Computed values

## NiAl(100) slab with one Pd atom substituted at the Ni site 4.3 Å below its Al-terminated surface
BEEF-vdW on rescaled rev-vdW-DF2 geometries results
remark: the same calculation in rev-vdW-DF2 missed its lab check on pure metals; the clean slab may be magnetic
formation energy of substitutional Pd on the Ni site, referenced to solid Pd and ferromagnetic solid Ni: -0.11 eV

## SiGe (F-43m) with Mn on 6.25% of the Si sites (1.5×10²¹ cm⁻³), ordered alloy, periodic array of neutral dopants, at the undoped r2SCAN lattice, no spin-orbit coupling
DFT-r2SCAN results
remark: not checked against measurements; its carriers are neither clearly free nor bound; the valence band edge is ill-defined
Mn d-band center (minority spin, in the conduction band) relative to the valence band maximum: 1.68 eV
bottom of the Mn d level in the conduction band in the minority-spin channel, referenced to the valence band maximum: 0.83 eV
top of the minority-spin-channel Mn d band inside the conduction band, referenced to the VBM: 3.32 eV
filling fraction of the minority-spin Mn d level resonant with the conduction band: 0.0 %
share on Mn of the minority-spin Mn d level in the conduction band: 54 %

## CHCHCCHCHCO/Rh(100) adsorption system
rev-vdW-DF2 results
remark: this method missed its lab check
energy of formation from CH4(g), H2O(g) and H2(g): 5.00 eV

## CH3N(a) → CH3(a) + N(a) on the Pt(111) facet
harmonic transition-state theory on RPBE//rev-vdW-DF2 results
log10 of the forward rate coefficient in s⁻¹ at 200 °C: -5.3
log10 of the forward rate coefficient in s⁻¹ at 300 °C: -2.0
log10 of the forward rate coefficient in s⁻¹ at 400 °C: 0.3
log10(k_rev/s⁻¹) at 300 °C, per site at unit coverages: -0.2

## non-crystalline In–Ga–Zn oxide with [In]:[Ga]:[Zn] = 1:1:2, O atom (bonded to 4 Zn; 3.81 Å from the defect) at an O vacancy with one H 2.2 Å away (charge -1; as H on metal; the missing O was bonded to 2 Ga and 1 Zn; the metals nearest to the vacant site are Ga at 1.6 Å, Zn at 1.7 Å, Ga at 2.7 Å, Zn at 3.1 Å and Zn at 3.2 Å)
DFT-r2SCAN results
remark: such values missed their lab check; a learned potential made the glass; metals trap two of the electrons, and in HSE06 such forms are almost never as stable as charge +1; includes a lasting rearrangement of the glass
nuclear quadrupole coupling constant C_Q of ¹⁷O: -2.27 MHz
EFG asymmetry parameter η: 0.23

## zinc substituting for copper at the coincidence interface of Al-terminated θ-phase CuAl2(001) with TiN(001), one solute atom per 0.72 nm², matched at 1:4 surface cells, rotated by 0°, TiN strained by 0.3% and 0.3%
DFT-r2SCAN results
remark: not checked against measurements; an idealized interface, with no sites tried inside the TiN
segregation energy at the most stable site, relative to a substitutional site in bulk CuAl2 (negative = favorable segregation): 0.19 eV

## Si2CN4 [Aea2], interstitial chromium, with the pure elements as reservoirs
rev-vdW-DF2 with HSE06 band edges results
remark: a lower state may be missing; not checked against measurements
formation energy for EF in the middle of the band gap: 2.06 eV
most stable charge state with the Fermi level at midgap: 0.00 e

## rutile-structured TiO2 with 1 indium substituted for titanium and 1 interstitially incorporated hydrogen per 16 formula units, lowest arrangement found, stress-free, space group P1, the ideal rutile cell's axes a ≤ b, single domain at 0 K and fixed strain
DFT (LDA) results
remark: the same calculation in r2SCAN+rVV10 missed its lab check; the rutile cell can't hold a distortion that may lower it; the cell is polar, so this may be a frozen ferroelectric's response; undoped rutile TiO2 comes out much too soft
c-axis relative permittivity between −1 and +1 MV/cm: 213
dielectric polarization induced by a c-axis bias of 1 MV/cm of the stiffer polarity: 16.85 μC/cm2
capacitive energy density on charging to 1 MV/cm along +c or −c, whichever is dielectrically stiffer: 7.68 J/cm³
electric polarisation induced by a 1 MV/cm field in the more polarisable sense of the c axis: 20.67 μC/cm2
c-axis energy storage density (ESD) at 1 MV/cm for the softer polarity: 9.58 J/cm³